Relaxed structures from a DFT study of HfHCl2 adsorbed on Hf/N-terminated HfN(100)

They can include metastable forms and reference structures, such as a clean host or a free molecule. Learned potentials proposed many of the starting structures, and made any amorphous part.

A slab (Cl2HHf41N40), relaxed in rev-vdW-DF2 with the first 40 atoms held:
84
Lattice="10.1277 0 0 0 10.1277 0 0 0 25" pbc="T T F"
N 0.01 0 6
Hf 5.074 0 6
N 3.048 1.013 6
Hf 8.112 1.013 6
Hf 1.023 2.026 6
N 6.087 2.026 6
Hf 4.061 3.038 6
N 9.125 3.038 6
N 2.035 4.051 6
Hf 7.099 4.051 6
Hf 0.01 5.064 6
N 5.074 5.064 6
Hf 3.048 6.077 6
N 8.112 6.077 6
N 1.023 7.089 6
Hf 6.087 7.089 6
N 4.061 8.102 6
Hf 9.125 8.102 6
Hf 2.035 9.115 6
N 7.099 9.115 6
Hf 0.01 0 8.265
N 5.074 0 8.265
Hf 3.048 1.013 8.265
N 8.112 1.013 8.265
N 1.023 2.026 8.265
Hf 6.087 2.026 8.265
N 4.061 3.038 8.265
Hf 9.125 3.038 8.265
Hf 2.035 4.051 8.265
N 7.099 4.051 8.265
N 0.01 5.064 8.265
Hf 5.074 5.064 8.265
N 3.048 6.077 8.265
Hf 8.112 6.077 8.265
Hf 1.023 7.089 8.265
N 6.087 7.089 8.265
Hf 4.061 8.102 8.265
N 9.125 8.102 8.265
N 2.035 9.115 8.265
Hf 7.099 9.115 8.265
Hf 5.057 0.007 10.521
Hf 8.14 1.017 10.519
Hf 4.032 3.032 10.524
Hf 7.115 4.041 10.524
Hf 0.018 5.04 10.525
Hf 3.039 6.066 10.516
Hf 6.087 7.087 10.517
Hf 9.133 8.111 10.514
Hf 2.027 9.138 10.522
N 0.015 0.005 10.587
N 3.047 1.013 10.557
Hf 1.021 2.022 10.641
N 6.084 2.024 10.56
N 9.125 3.035 10.559
N 2.03 4.049 10.563
N 5.075 5.057 10.559
N 8.118 6.076 10.556
N 1.023 7.089 10.57
N 4.057 8.1 10.552
N 7.098 9.12 10.566
Hf 6.085 2.023 12.695
Hf 5.082 5.069 12.7
Hf 8.108 6.082 12.698
Hf 1.021 7.09 12.713
Hf 4.062 8.09 12.693
Hf 7.09 9.105 12.71
Hf 3.09 0.977 12.81
N 8.076 0.998 12.784
N 1.032 2.042 12.835
N 4.087 3.041 12.797
Hf 9.073 3.053 12.811
Hf 2.057 4.093 12.812
N 7.069 4.06 12.812
N 10.123 5.086 12.798
N 3.052 6.085 12.843
N 6.086 7.086 12.844
N 9.117 8.085 12.849
N 2.048 9.077 12.788
N 5.1 10.11 12.809
Hf 10.114 10.081 12.837
H 1.847 3.677 14.758
Hf 0.973 1.925 14.949
Cl 3.133 0.883 15.483
Cl 8.967 3.018 15.485

A slab (Cl2HHf41N40), relaxed in rev-vdW-DF2 with the first 40 atoms held:
84
Lattice="10.1277 0 0 0 10.1277 0 0 0 25" pbc="T T F"
N 0.01 0 6
Hf 5.074 0 6
N 3.048 1.013 6
Hf 8.112 1.013 6
Hf 1.023 2.026 6
N 6.087 2.026 6
Hf 4.061 3.038 6
N 9.125 3.038 6
N 2.035 4.051 6
Hf 7.099 4.051 6
Hf 0.01 5.064 6
N 5.074 5.064 6
Hf 3.048 6.077 6
N 8.112 6.077 6
N 1.023 7.089 6
Hf 6.087 7.089 6
N 4.061 8.102 6
Hf 9.125 8.102 6
Hf 2.035 9.115 6
N 7.099 9.115 6
Hf 0.01 0 8.265
N 5.074 0 8.265
Hf 3.048 1.013 8.265
N 8.112 1.013 8.265
N 1.023 2.026 8.265
Hf 6.087 2.026 8.265
N 4.061 3.038 8.265
Hf 9.125 3.038 8.265
Hf 2.035 4.051 8.265
N 7.099 4.051 8.265
N 0.01 5.064 8.265
Hf 5.074 5.064 8.265
N 3.048 6.077 8.265
Hf 8.112 6.077 8.265
Hf 1.023 7.089 8.265
N 6.087 7.089 8.265
Hf 4.061 8.102 8.265
N 9.125 8.102 8.265
N 2.035 9.115 8.265
Hf 7.099 9.115 8.265
Hf 5.082 0.011 10.523
Hf 8.104 1.037 10.524
Hf 1.007 2.033 10.523
Hf 4.09 3.048 10.524
N 5.077 5.061 10.535
Hf 10.111 5.059 10.524
Hf 3.065 6.069 10.524
Hf 6.095 7.06 10.528
Hf 9.117 8.089 10.524
Hf 2.037 9.113 10.518
N 3.046 1.02 10.558
N 6.091 2.029 10.574
N 9.123 3.042 10.557
N 2.036 4.051 10.559
Hf 7.101 4.053 10.63
N 8.108 6.073 10.567
N 1.026 7.083 10.558
N 4.068 8.103 10.559
N 7.1 9.115 10.563
N 0.004 10.125 10.558
Hf 3.036 1.006 12.703
Hf 2.035 4.05 12.701
Hf 1.04 7.095 12.704
Hf 4.063 8.108 12.706
Hf 7.101 9.114 12.71
Hf 0.012 10.121 12.703
N 8.117 0.99 12.797
N 1.048 2.014 12.812
Hf 6.058 1.972 12.813
N 4.032 3.015 12.792
Hf 9.166 3.018 12.807
N 0.04 5.079 12.794
Hf 5.038 5.079 12.809
N 3.035 6.082 12.831
Hf 8.149 6.131 12.826
N 6.081 7.122 12.798
N 2.036 9.114 12.841
N 7.101 4.049 12.858
N 9.134 8.116 12.857
N 5.07 10.116 12.857
H 5.239 4.941 14.743
Hf 7.054 4.164 15.025
Cl 9.214 2.963 15.406
Cl 6.598 4.734 17.283

A slab (Cl2HHf41N40), relaxed in rev-vdW-DF2 with the first 40 atoms held:
84
Lattice="10.1277 0 0 0 10.1277 0 0 0 25" pbc="T T F"
N 0.01 0 6
Hf 5.074 0 6
N 3.048 1.013 6
Hf 8.112 1.013 6
Hf 1.023 2.026 6
N 6.087 2.026 6
Hf 4.061 3.038 6
N 9.125 3.038 6
N 2.035 4.051 6
Hf 7.099 4.051 6
Hf 0.01 5.064 6
N 5.074 5.064 6
Hf 3.048 6.077 6
N 8.112 6.077 6
N 1.023 7.089 6
Hf 6.087 7.089 6
N 4.061 8.102 6
Hf 9.125 8.102 6
Hf 2.035 9.115 6
N 7.099 9.115 6
Hf 0.01 0 8.265
N 5.074 0 8.265
Hf 3.048 1.013 8.265
N 8.112 1.013 8.265
N 1.023 2.026 8.265
Hf 6.087 2.026 8.265
N 4.061 3.038 8.265
Hf 9.125 3.038 8.265
Hf 2.035 4.051 8.265
N 7.099 4.051 8.265
N 0.01 5.064 8.265
Hf 5.074 5.064 8.265
N 3.048 6.077 8.265
Hf 8.112 6.077 8.265
Hf 1.023 7.089 8.265
N 6.087 7.089 8.265
Hf 4.061 8.102 8.265
N 9.125 8.102 8.265
N 2.035 9.115 8.265
Hf 7.099 9.115 8.265
Hf 8.084 1.009 10.519
Hf 1.04 2.018 10.521
Hf 4.07 3.015 10.522
Hf 7.091 4.042 10.514
Hf 0.01 5.066 10.518
Hf 3.058 6.088 10.516
Hf 6.079 7.114 10.525
Hf 9.11 8.112 10.523
Hf 2.064 9.121 10.524
N 0.012 0.001 10.56
Hf 5.075 0.004 10.64
N 3.049 1.013 10.557
N 6.081 2.021 10.587
N 9.126 3.033 10.566
N 2.04 4.053 10.551
N 5.074 5.064 10.57
N 8.107 6.077 10.556
N 1.022 7.096 10.559
N 4.067 8.104 10.563
N 7.099 9.119 10.559
Hf 0.012 0.003 12.696
Hf 9.135 3.048 12.71
Hf 2.034 4.064 12.693
Hf 5.075 5.063 12.713
Hf 8.117 6.072 12.698
Hf 1.014 7.084 12.7
Hf 3.007 1.048 12.81
N 8.149 1.028 12.784
N 0.997 2.043 12.809
Hf 6.11 2.072 12.837
N 4.049 3.077 12.788
N 7.107 4.068 12.849
N 0.01 5.067 12.845
N 3.044 6.069 12.843
N 6.102 7.067 12.798
Hf 4.04 8.061 12.812
N 9.156 8.093 12.811
N 2.01 9.112 12.796
Hf 7.151 9.101 12.812
N 5.065 10.111 12.835
H 4.249 8.476 14.757
Hf 5.123 0.101 14.95
Cl 2.963 1.142 15.482
Cl 7.258 9.135 15.485
